Simulation summary

formula  system  theory  remark  result
reduced-density amorphous InGaZnO₄ (ρ = 4.75 g cm⁻³)  In atom (with a share of the trapped electrons; neighbours O at 2.16, 2.16, 2.32 and 2.52 Å; nearest metal Ga at 2.70 Å; 1.8 Å from the defect) at an O vacancy (charge 0; the missing O was bonded to 2 In and 1 Ga; nearest metals Ga at 1.6 Å, In at 1.8 Å, In at 2.4 Å, Ga at 3.4 Å and In at 3.6 Å)  HSE06 on r²SCAN geometries  such values missed their lab check, which had only other elements; a learned potential made the glass  quadrupole coupling C_Q of ¹¹⁵In 245 MHz; field-gradient asymmetry η 0.38
amorphous In-Ga-Zn-O (In:Ga:Zn = 3:1:2)  In atom (bonded to 5 O; to 6 O without the defect; 2.42 Å from the defect) at an O vacancy holding two H (charge 0; as two H on metals; the missing O was bonded to 2 In and 1 Ga; nearest metals Ga at 1.8 Å, In at 2.1 Å, In at 2.4 Å, Ga at 3.4 Å and Zn at 3.5 Å)  HSE06 on r²SCAN geometries  such values missed their lab check, which had only other elements; a learned potential made the glass  quadrupole coupling C_Q of ¹¹⁵In -203 MHz
amorphous In-Ga-Zn-O (In:Ga:Zn = 4:1:1)  In atom (bonded to 6 O; to 5 O without the defect; 2.18 Å from the defect) at an O vacancy (charge +2; the missing O was bonded to 4 In; nearest metals In at 2.2 Å, In at 2.2 Å, In at 2.7 Å, In at 3.4 Å and In at 3.7 Å)  HSE06 on r²SCAN geometries  such values missed their lab check, which had only other elements; a learned potential made the glass; includes a lasting rearrangement of the glass  quadrupole coupling C_Q of ¹¹⁵In 269 MHz
amorphous In-Ga-Zn-O (In:Ga:Zn = 5:1:3)  In atom (neighbours O at 2.11, 2.17, 2.17, 2.20 and 2.32 Å; H at 1.88 Å; nearest metal Ga at 3.11 Å; 1.88 Å from the defect) at interstitial H (charge -1; as H on metal; nearest metals In at 1.9 Å, In at 2.1 Å, Ga at 2.2 Å, Zn at 3.0 Å and Zn at 3.1 Å)  DFT (r2SCAN)  such values missed their lab check, which had only other elements; a learned potential made the glass; usually not the lowest form at this charge  quadrupole coupling C_Q of ¹¹⁵In -187 MHz; field-gradient asymmetry η 0.42
amorphous In-Ga-Zn-O (In:Ga:Zn = 4:2:3)  In atom (bonded to 5 O at 2.09 to 2.18 Å), defect-free, melt-quenched sample 3  HSE06 on r²SCAN geometries  such values missed their lab check, which had only other elements; a learned potential made the glass  quadrupole coupling C_Q of ¹¹⁵In 239 MHz
amorphous In-Ga-Zn-O (In:Ga:Zn = 2:1:1)  In atom (neighbours O at 2.04, 2.14, 2.23 and 2.31 Å; H at 1.86 Å; nearest metal In at 3.13 Å; 1.86 Å from the defect) at an O vacancy holding two H (charge 0; as two H on metals; the missing O was bonded to 3 In and 1 Zn; nearest metals In at 2.0 Å, In at 2.2 Å, In at 2.3 Å, Zn at 3.1 Å and Ga at 3.6 Å)  DFT (r2SCAN)  such values missed their lab check, which had only other elements; a learned potential made the glass  quadrupole coupling C_Q of ¹¹⁵In -334 MHz; field-gradient asymmetry η 0.28
amorphous In-Ga-Zn oxide (In:Ga:Zn = 5:1:6)  In atom (bonded to 6 O; 3.92 Å from the defect) at interstitial H (charge +1; as a hydroxyl; nearest metals Zn at 2.4 Å, Zn at 2.5 Å, In at 2.5 Å, Zn at 2.5 Å and Ga at 2.6 Å)  DFT (r2SCAN)  such values missed their lab check, which had only other elements; a learned potential made the glass  quadrupole coupling C_Q of ¹¹⁵In 110 MHz; field-gradient asymmetry η 0.62
amorphous In-Ga-Zn oxide (In:Ga:Zn = 2:2:1)  In atom (bonded to 6 O; 2.75 Å from the defect) at interstitial H (charge +1; as a hydroxyl; nearest metals Zn at 2.3 Å, In at 2.5 Å, Zn at 2.6 Å, In at 2.6 Å and In at 2.8 Å)  LAK on r²SCAN geometries  such values missed their lab check, which had only other elements; a learned potential made the glass  quadrupole coupling C_Q of ¹¹⁵In -187 MHz
amorphous-phase In₂O₃  In atom (bonded to 5 O; 2.33 Å from the defect) at an O vacancy holding one H (charge -1; as H on metal; the missing O was bonded to 3 In; nearest metals In at 1.4 Å, In at 1.9 Å, In at 2.3 Å, In at 3.1 Å and In at 3.8 Å)  DFT (r2SCAN)  such values missed their lab check, which had only other elements; a learned potential made the glass; metals trap two of the electrons, and in HSE06 such forms are almost never as stable as charge +1  quadrupole coupling C_Q of ¹¹⁵In -229 MHz; field-gradient asymmetry η 0.80
amorphous In-Ga-Zn-O (In:Ga:Zn = 10:1:1)  In atom (bonded to 4 O; 2.49 Å from the defect) at an O vacancy holding two H (charge 0; as two H on metals; the missing O was bonded to 3 In; nearest metals In at 1.7 Å, In at 2.3 Å, In at 2.3 Å, In at 3.1 Å and In at 3.6 Å)  HSE06 on r²SCAN geometries  such values missed their lab check, which had only other elements; a learned potential made the glass  quadrupole coupling C_Q of ¹¹⁵In 347 MHz
amorphous In-Ga-Zn-O (In:Ga:Zn = 1:1:4)  In atom (bonded to 6 O; to 5 O without the defect; 2.63 Å from the defect) at an O vacancy holding two H (charge +2; as one H on metal and a hydroxyl; the missing O was bonded to 2 Ga and 1 Zn; nearest metals Ga at 1.8 Å, Zn at 1.9 Å, Ga at 2.0 Å, Ga at 3.2 Å and Ga at 3.4 Å)  LAK on r²SCAN geometries  such values missed their lab check, which had only other elements; a learned potential made the glass; the sign means little, as η is near 1  quadrupole coupling C_Q of ¹¹⁵In -160 MHz
amorphous In-Zn oxide (In:Zn = 5:1)  In atom (bonded to 6 O; 3.77 Å from the defect) at an O vacancy (charge 0; the missing O was bonded to 4 In; nearest metals In at 2.0 Å, In at 2.1 Å, In at 2.3 Å, In at 2.4 Å and In at 3.5 Å)  DFT (r2SCAN)  such values missed their lab check, which had only other elements; a learned potential made the glass; it may ionize in a larger cell  quadrupole coupling C_Q of ¹¹⁵In -110 MHz; field-gradient asymmetry η 0.71
indium gallium oxide (amorphous, 3 In per 1 Ga)  In atom (bonded to 6 O; 3.76 Å from the defect) at interstitial H (charge -1; as H on metal; nearest metals In at 1.8 Å, In at 2.0 Å, Ga at 2.8 Å, In at 3.0 Å and Ga at 3.1 Å)  HSE06 on r²SCAN geometries  such values missed their lab check, which had only other elements; a learned potential made the glass; usually not the lowest form at this charge  quadrupole coupling C_Q of ¹¹⁵In 125 MHz
indium zinc oxide (amorphous, 2 In per 1 Zn)  In atom (bonded to 5 O and 1 H; to 6 O without the defect; 2.13 Å from the defect) at an O vacancy holding one H (charge +1; as H on metal; the missing O was bonded to 3 In and 1 Zn; nearest metals Zn at 1.8 Å, In at 2.1 Å, In at 2.3 Å, In at 2.6 Å and In at 3.4 Å)  LAK on r²SCAN geometries  such values missed their lab check, which had only other elements; a learned potential made the glass  quadrupole coupling C_Q of ¹¹⁵In 280 MHz
indium gallium oxide (amorphous, 1 In per 1 Ga)  In atom (bonded to 5 O; 3.50 Å from the defect) at interstitial H (charge +1; as a hydroxyl; nearest metals In at 2.7 Å, Ga at 2.7 Å, In at 2.7 Å, Ga at 2.8 Å and In at 2.9 Å)  DFT (r2SCAN)  such values missed their lab check, which had only other elements; a learned potential made the glass; includes a lasting rearrangement of the glass  quadrupole coupling C_Q of ¹¹⁵In 282 MHz; field-gradient asymmetry η 0.52
amorphous In-Ga-Zn-O (In:Ga:Zn = 2:1:2)  In atom (neighbours O at 2.10, 2.13, 2.18, 2.34 and 2.46 Å; H at 1.92 Å; nearest metal In at 3.07 Å; 1.92 Å from the defect) at an O vacancy holding two H (charge +2; as one H on metal and a hydroxyl; the missing O was bonded to 2 In and 2 Zn; nearest metals In at 2.2 Å, In at 2.6 Å, Zn at 2.7 Å, Zn at 3.0 Å and In at 3.8 Å)  HSE06 on r²SCAN geometries  such values missed their lab check, which had only other elements; a learned potential made the glass; the structure isn't a minimum in HSE06  quadrupole coupling C_Q of ¹¹⁵In -226 MHz; field-gradient asymmetry η 0.56